crystal, symmetry, system, method, remark, result
HZO, Pc, "Al_Hf-W_Hf, polar orthorhombic phase, Hf and Zr in alternate (001) planes, charge -2, spin 3/2, about C1 symmetry, nucleus: W with 6 O at 2.07 to 2.17 Å, part of the defect and with the most spin", PBEsol on HSE06 geometries, -, spin-up minus spin-down electron count in the atom's Voronoi cell 1.995 electrons
OH adsorbed on the clean RuO2(110) surface, -, "coverage 0.85 per nm², intact", RPBE, the same calculation in r2SCAN+rVV10 missed its lab check; the slab's magnetism is unchecked, adsorption energy (negative if bound) -2.51 eV
gas-phase dissociation Fe(CO)3(thf) → Fe(CO)2(thf) + CO, -, thf: tetrahydrofuran, PBE0-D3(BJ)//ωB97X-D3(BJ), not checked against measurements, bond dissociation energy D_0 1.50 eV
P at the Σ11(113)[1-10] STGB in bcc Mo, -, "substituting for Mo, 3.04 solute atoms per nm²", r2SCAN + Landauer transport, this method missed its lab check on pure metals' clean boundaries; may not be converged, Δγ_GB (specific resistance change from the clean GB) 0.259 fΩ m²; specific resistance (resistance × area) 1.12 fΩ m²; average electron reflection coefficient 57.7 %; specific Landauer conductance (per unit area) 0.5165 ×10¹⁵ S/m²
SiH2I2(a) → SiHI2(a) + H(a) on Si-terminated CoSi2(111) predosed to a coverage of 9.0 Cl atoms/nm², -, 1.12 nm² cell, rev-vdW-DF2, "the surface itself rearranges; the layer rearranges into a higher form than its reference, and a lower one may exist; may include a further rebuilding of the surface", "Si-H separation at the saddle point for the dissociating bond 2.11 Å; absolute value of the transition-state imaginary frequency, frozen slab 1005 cm⁻¹; net charge on the adsorbate at the saddle point (Bader partitioning) -0.19 e; zero-point energy contribution to the forward activation barrier -0.11 eV"
transition state of the gas-phase abstraction Co(EtCp)2 + CH3 → Co(cyclo[C(CHCH3)CHCHCHCH])(EtCp) + CH4, -, triplet path, ωB97X-D3(BJ), -, bond-breaking C···H distance 1.26 Å; C-H Mayer bond order (breaking bond) 0.57; length of the forming C–H bond 1.45 Å; C–H Mayer bond order (forming bond) 0.47
amorphous InGaZnO4 surface carrying 6.9 × 10¹⁴ OH/cm², -, "band of the Si-Cl stretch of Cl bonded to Si (mixed with the skeletal bend at Si bonded to Cl, two O and Si; the lower in wavenumber of 2 such; one mode per cell) at the reacting site after the step O-H* + O-Si(SiCl3)Cl2* → (O)2Si(SiCl3)Cl* + HCl (earlier: Si2Cl6 binds at O-H and loses Cl as HCl; SiCl3 = trichlorosilyl), 1.2 nm² cell", rev-vdW-DF2, "such values missed their lab check in r2SCAN+rVV10; one small patch, and a learned potential made the glass; the product may have lower forms", harmonic frequency 440 cm⁻¹
amorphous In-Ga-Zn oxide (In:Ga:Zn = 3:1:1), -, "Zn atom (bonded to 6 O; 3.75 Å from the defect) at interstitial H (charge -1; as H on metal; nearest metals Zn at 1.7 Å, In at 1.8 Å, Zn at 2.8 Å, Ga at 3.1 Å and In at 3.2 Å)", HSE06 on r2SCAN geometries, such values missed their lab check; a learned potential made the glass; usually not the lowest form at this charge, ⁶⁷Zn quadrupole coupling constant (C_Q) -16.0 MHz
amorphous In-Ga-Zn oxide (In:Ga:Zn = 1:1:2), -, "Zn atom (bonded to 4 O; 1.97 Å from the defect) at an O vacancy (charge 0; the missing O was bonded to 1 In and 2 Zn; nearest metals Zn at 1.9 Å, Zn at 2.0 Å, Ga at 2.7 Å, In at 2.7 Å and Zn at 3.5 Å)", LAK on r2SCAN geometries, such values missed their lab check; a learned potential made the glass, ⁶⁷Zn quadrupole coupling constant (C_Q) 21.2 MHz
bare GaN(10-10), -, "surface Ga atom (bonded to 3 N, and to N of the adsorbate; 0.1 Å below the adsorbate-free surface's top heavy atom) beside intact adsorbed HNMe2, coverage 1.01 per nm²", HSE06 ΔSCF on r2SCAN+rVV10 geometries, "its lab check passed, but had no case like this", Ga 2p3/2 chemical shift referenced to the substrate's own Ga 2p3/2 line 0.26 eV
ferroelectric orthorhombic hafnia, -, "point defect N_O, on the O site with 3 Hf neighbours at a mean 2.10 Å, net spin 1 μB at charge +2 and 0 μB at charge +1, in a metastable form at charge +2", DD-r2SCAN, -, ε(2+/1+) − E_v 1.95 eV; E_c − ε(2+/1+) 4.93 eV
aluminum nitride, P6_3mc, "P on N's site at the threading mixed (a+c) dislocation, Burgers vector 1/3⟨11-23⟩, line along [0001], glide plane (1-100), lowest core structure found, one defect per 10.0 Å of line", dielectric-dependent r2SCAN hybrid on r2SCAN geometries, the same calculation in r2SCAN missed its lab check in Si; may not be converged with the cell's size, "E_b to the dislocation (q = 0, E_b > 0 attractive) 2.94 eV"
unfunctionalized NiAl(110), -, "ordered monolayer of the thiol C12H10S (R-SH → RS* + ½ H2, R = biphenyl-4-yl), 3.46 molecules per nm², 2 per cell", optB88-vdW on rev-vdW-DF2 geometries, not checked against measurements; noisy by about 0.05 eV, work function Φ of the uncoated substrate 4.89 eV
a Si dangling bond (backed by three N) with added S near the interface of SiO2 on Si3N4, -, 6.8 Å into the amorphous Si3N4 from interface 1, TASK, one site in one model; shallow levels aren't counted; a lower structure may be missing; the passivant also bonds to other atoms, "equilibrium trap charge state with E_F at E_v of a-Si3N4 1 e; equilibrium defect charge in the n-type limit, E_F = E_C of amorphous Si3N4 -3 e"
the gas-phase ligand exchange YCl3 + AlI3 → YCl2I + AlClI2, -, -, collision-limit rate theory on PBE0-D3(BJ)//ωB97X-D3(BJ), "not checked against measurements; no saddle was found, and the real rate may be far lower; the pair may be trapped as a complex", decadic logarithm of an upper limit on the reaction rate constant in cm³ per molecule per second at 100 °C in the high-pressure limit -9.8; decadic logarithm of an upper limit on the reaction rate constant in cm³ per molecule per second at 200 °C in the high-pressure limit -9.7; decadic logarithm of an upper limit on the reaction rate constant in cm³ per molecule per second at 300 °C in the high-pressure limit -9.7; decadic logarithm of an upper limit on the reaction rate constant in cm³ per molecule per second at 400 °C in the high-pressure limit -9.6
otherwise H-terminated (110) face of diamond, -, "reaction C2H2(g) → C2H2* (addition to dangling bonds; one C atom bonds to the bare site) at a bare C atom, a neighbouring C bears H, 1.07 nm² cell", HSE06-D3(BJ)//r2SCAN+rVV10 with a CCSD(T) cluster correction, r2SCAN+rVV10 missed its lab check on barriers, barrier height ΔE‡ referenced to the adsorbed reactant state 0.63 eV; transition-state energy relative to the separated reactants 0.39 eV; reverse activation energy 0.84 eV; overall activation energy (maximum energy increase from any state to any later state) 0.63 eV